DFT results

r2SCAN with half a core hole run on low-density non-crystalline InGaZnO4 (mass density 4.75 g/cm³), O atom (neighbours Ga at 1.85 Å (which has 4 O), Zn at 1.96 Å (4 O), In at 2.04 Å (5 O)), pristine, quenched model 4, 1 eV broadening, energies calibrated against the measured ZnO peak (remark: not checked against measurements; a learned potential made the glass) finished: absolute height of the 1st of 2 peaks in the oxygen K-edge absorption spectrum = 1.07 Mb, maximum cross-section σ_max of O K-edge absorption peak 2 of 2 = 0.72 Mb